- (116)-oriented tetragonal La2MoO6 surface [I-42m]: r²SCAN (remark: perhaps lowered by a distortion) surface energy 0.7 J/m2
- (11-20)-oriented hexagonal AgInS2 surface [P6_3mc]: r²SCAN surface energy 0.4 J/m2
- CoPd7S2 [P1], (101) surface: r²SCAN surface energy 1.2 J/m2
- (0001)-oriented rhombohedral Bi2Po2Te surface [R3m]: r2SCAN+rVV10 surface energy 0.2 J/m2
- (101)-oriented orthorhombic ZnMnGeO4 surface [Pnma]: r2SCAN+U+rVV10 surface energy 1.3 J/m2
- (10-14)-oriented rhombohedral ZrTi2Mn3 surface [R3m]: r²SCAN surface energy 1.9 J/m2
- (100)-oriented cubic Fe11Co2Pd3 surface [Pm-3m]: r²SCAN surface energy 2.2 J/m2
- (101)-oriented orthorhombic KBiRe2O6 surface [Pmn2_1]: r2SCAN+rVV10 (remark: may be polar) surface energy 0.9 J/m2
- YNiSb [F-43m], (100) surface, no spin: r²SCAN surface energy 1.3 J/m2
- (105)-oriented tetragonal TiVN2 surface [I4_1/amd]: r²SCAN surface energy 2.1 J/m2
- (011)-oriented orthorhombic Nb5V2N8 surface [Cmcm]: r²SCAN surface energy 2.3 J/m2
- Ta24Os5Au3 [C222], (130) surface: r²SCAN surface energy 3.1 J/m2
- (201)-oriented tetragonal Ca8FeBi3ON2 surface [P4/mmm]: r2SCAN+rVV10 (remark: perhaps lowered by a distortion) surface energy 0.8 J/m2
- (112)-oriented tetragonal SrCoP surface [I4_1md]: r²SCAN surface energy 0.8 J/m2
- (110)-oriented inverse spinel Mg2TiO4 surface [Imma]: r²SCAN surface energy 1.1 J/m2
- Fe5Co3 [Im-3m], (110) surface: r²SCAN surface energy 2.7 J/m2
- (103)-oriented chalcopyrite CdGeAs2 surface [I-42d]: r2SCAN+rVV10 surface energy 0.8 J/m2
- (011)-oriented orthorhombic Fe2TiO5 surface [Cmcm]: r²SCAN surface energy 0.8 J/m2
- aragonite CaCO3 [Pnma], (011) surface: r²SCAN surface energy 0.6 J/m2; vs experiment: CaCO3 (R-3c): surface energy = 0.23 J/m² (experimental)
- (112)-oriented tetragonal Cu2MgGeSe4 surface [I-4]: r2SCAN+rVV10 (remark: may be polar) surface energy 0.7 J/m2
- Ti4MnGaAl2 [Pmmm], (110) surface: r²SCAN surface energy 1.7 J/m2
- MnFe2O4 [Pm], (11-1) surface: r2SCAN+U surface energy 1.4 J/m2
- scheelite-type CaMoO4 [I41/a], (112) surface: r²SCAN surface energy 0.6 J/m2
- (0001)-oriented rhombohedral Bi2Sb2Se3 surface [R-3m]: r2SCAN+rVV10 surface energy 0.2 J/m2
- Mo2TcB2 [P4/mbm], (110) surface: r²SCAN surface energy 3.2 J/m2
- (211)-oriented cubic Co6RhPt surface [Fm-3m]: r²SCAN surface energy 2.4 J/m2
- (211)-oriented cubic MnRu3 surface [Pm-3m]: r²SCAN surface energy 2.6 J/m2
- (111)-oriented orthorhombic Na3MoN3 surface [Cmc2_1]: r²SCAN (remark: may be polar) surface energy 1.1 J/m2
- TiCr3Al2 [P-3m1], (10-12) surface: r²SCAN surface energy 2.0 J/m2
- (331)-oriented cubic Cs2AgSbCl6 surface: r²SCAN (remark: perhaps lowered by a distortion) surface energy 0.2 J/m2
- (110)-oriented cubic TiTaCo6 surface [Fm-3m]: r²SCAN surface energy 2.8 J/m2
- Th3BiSb3 [R3c], (31-42) surface: r2SCAN+rVV10 surface energy 1.1 J/m2